First-principles data

Calculations on gaseous IrO2F⁻ (anion of: fluorodioxoiridium) with ωB97M-V//ωB97X-D3(BJ) yield a 2S+1 (ground state) of 2.